Computed values

Task: estimate the PBEsol ΔSCF on r2SCAN+rVV10 geometries result for a C atom (in C4H10Ga; bonded to 2 H, C and Ga; one of 2 alike) of reacted GaEt3 (split into C4H10Ga (on O) and C2H5 (on Si)) on dried amorphous SiO2, with strained, exposed Si and 1.4 free OH per nm² (coverage 0.69 per nm²) (remark: its lab check passed, but had no case like this; one small patch, and a learned potential made the glass; the surface is metastable, as it has a lower form; other products may be lower).
Answer: C 1s BE (vs. E_vac of the adsorbate-free surface, one-point calibration to experiment) 289.64 eV

Task: estimate the PBEsol result for the palladium silver phosphide Pd₅AgP in P4/mmm, no. 123 (r2SCAN-relaxed structure).
Answer: ⟨vF⟩ 6.01 ×10⁵ m/s

Q: What does a collision-limit estimate on CCSD(T)//PBE0-D3(BJ) give for the gas-phase reaction BMe2(OiPr) → BMe2 + OiPr (remark: not checked against measurements)?
A: The log10 of the upper-bound first-order rate constant (s⁻¹) in the high-pressure limit at 200 °C is -44.2, the log10 of the upper-bound first-order rate constant (s⁻¹) in the high-pressure limit at 300 °C is -33.0 and the log10 of the upper-bound first-order rate constant (s⁻¹) in the high-pressure limit at 400 °C is -25.1.

Task: estimate the HSE06 (relaxed in HSE06) result for interstitial O in amorphous InGaZnO4 (cooled at 270 K/ps) (at a site where it rests at charge 0 as a peroxide ion, with O bonded to Ga at 2.05 Å, and O bonded to Zn at 1.98 Å, In at 2.28 Å, In at 2.29 Å) (remark: a learned potential made the glass; not checked against measurements, and a related check on crystals missed; one site in one model; includes a lasting rearrangement of the glass; a lower form of another sort isn't counted).
Answer: effective correlation energy U_eff -0.60 eV

Q: What does CCSD(T)//ωB97X-D3(BJ) give for the gas-phase ion-pair formation e⁻ + HfEtCl → HfCl⁺ + C2H5⁻ + e⁻ (remark: not checked against measurements; the spin-orbit correction may lower a closed shell slightly too much)?
A: The 0 K thermochemical limit for the reaction is 10.23 eV.

Q: What does r2SCAN+rVV10 give for a neutral Si atom on Ga's site in H-covered GaN(0001)-(2×2) surface with N adatoms (periodic surface cell, 1.05 nm²) (remark: the polar slab has an unscreened field)?
A: The Bader charge of the Si atom (in the top atomic layer (a covered site)) is 3.09 e, the Bader charge of the Si atom (in the top atomic layer (a site that bears an adatom)) is 3.04 e, the Bader charge of the Si atom (in the third atomic layer) is 3.15 e and the Bader charge of the Si atom (in the fifth atomic layer) is 3.14 e.

Q: What does r2SCAN+rVV10 give for zinc blende Ga0.75Sc0.25N with In on 2.08% of the cation sites (stress-free, one quasi-random Ga35Sc12InN48 cell)?
A: The average effective coordination number of Ga is 4.0, the mean bond length of gallium atoms is 1.959 Å, the average effective coordination number of Sc is 4.0, the mean bond length of scandium atoms is 2.069 Å, the average effective coordination number of In is 4.0 and the mean bond length of indium atoms is 2.122 Å.

Task: estimate the r2SCAN+rVV10 result for one Ru atom on defect-free freestanding single-layer 1T-PtSe₂ (remark: not checked against measurements; may not be converged).
Answer: energy barrier for passing through the monolayer from its lowest-energy site 1.25 eV

Task: estimate the PBEsol (partly with r2SCAN force constants) + T-matrix and Boltzmann transport result for O on C's site in 4H-SiC in P63mc (4H polytype, hexagonal (h) C site, charge +1, 1 unpaired electron, no free-carrier scattering, 1e20 defects/cm³) (remark: the same calculation in r2SCAN missed its lab check on dopants that give free carriers; the defect's scattering is probably a little low; leaves out scattering by the defect's spin or reorientation; from a small supercell, whose images affect the defect strongly).
Answer: in-plane (⊥ c) lattice thermal conductivity at room temperature 183 W/m-K and κph(300 K) along c 175 W/m-K

Task: estimate the r2SCAN+rVV10 result for the reaction P=O + HF → P(F)-OH of one molecule with one P=O bond in P2O5-SiO2 glass with an atomic ratio Si:P of 8:1 (model composition Si₃₂P₄O₇₄) (at one 1.45 Å bond picked as typical, with the attacked P bonded to O at 1.45, O at 1.57, O at 1.57 and O at 1.58 Å, and the double bond's O to 1 P, with the molecule beside it, before it reacts) (remark: the glass is a bond-switching model).
Answer: attacked-P Bader charge 3.79 e, Bader net atomic charge q(O) of the double-bond oxygen -1.48 e, atoms-in-molecules (AIM) net charge of the molecule's fluorine -0.81 e and Bader charge on the transferred H atom 0.77 e

Q: What does transition-state theory on r2SCAN+rVV10 give for HfCl4 adsorbed on a full inhibitor layer of acetylacetone (enol) (bound by Hacac + OH* → C5H7O2* + H2O; 3.1 per nm²), less one molecule per cell, on OH-terminated amorphous Ta₂O₅ (4.7 OH nm⁻²) (simulation cell cross-section 1.27 nm²) (remark: not checked against measurements; one patch of a glass that a learned potential made; the slab has a lower form; with estimated vibrations)?
A: The Arrhenius parameter Ea of molecular desorption at 250 °C is 2.58 eV, the log10(A_des / s⁻¹) for molecular desorption at 250 °C is 17.5, the log10 of the first-order rate constant for molecular desorption in s⁻¹ at 150 °C is -13.3, the log10 of the first-order rate constant for molecular desorption in s⁻¹ at 250 °C is -7.4 and the log10 of the first-order rate constant for molecular desorption in s⁻¹ at 350 °C is -3.4.

Task: estimate the HSE06 on r2SCAN geometries result for a Zn atom (bonded to 4 O at 1.91 to 2.06 Å) in amorphous mixed oxide of indium, gallium and zinc in the atomic proportions 4:2:3 (quenched structure 3, no defects) (remark: such values missed their lab check; a learned potential made the glass).
Answer: ⁶⁷Zn quadrupolar coupling constant C_Q -18.3 MHz

Q: What does HSE06-D3(BJ)//r2SCAN+rVV10 give for the reaction Zr(dmae)* + F* + Hdmae(g) → Zr(dmae)2* + HF(g) (dmae = 2-dimethylaminoethoxide) at a top Zr atom (originally bonded to 6 F) on β-phase ZrF₄(100) (1.54 nm^2 surface supercell) (remark: not checked against measurements; a state may be metastable)?
A: The reaction energy of ligand uptake is 0.16 eV.

Q: What does rev-vdW-DF2 give for AlH₃Br on Al-terminated Al₃Ta(110)?
A: The d_min(Al_ads-Al_surf) is 2.69 Å, the minimum adsorbate–surface Al–Ta distance is 2.72 Å, the minimum adsorbate–surface Br–Al distance is 2.65 Å, the minimum adsorbate–surface H–Al distance is 1.73 Å, the intra-adsorbate Al–Br bond length is 2.50 Å and the longest aluminum-hydrogen bond length in the adsorbate is 1.88 Å.

Q: What does HISS give for a Si dangling bond (backed by two Si and one O) near the interface of HfO2/SiO2 on Si(001) (0.6 Å into the Si from interface 1, the upper (001) face of Si against SiO2, total charge 0, reaction: Si• + HF → Si-F + H) (remark: one path at one site in one model; the released atom ends up bonded, not free; not checked against measurements)?
A: The energy at the top of the minimum-energy path relative to the unreacted neutral dangling bond and isolated HF is 1.13 eV, the EFS − E(DB⁰) − E(HF, gas) is -0.74 eV and the ΔE(∞), reactants and products each at infinite separation is -0.14 eV.

Task: estimate the RPBE on rescaled r2SCAN geometries result for a self-supporting film (orientation (010), thickness 1.84 nm) of nickel monosilicide in Pnma, no. 62 (11 monolayers).
Answer: electronic density of states at the Fermi energy, N(EF) 0.390 states/(eV atom)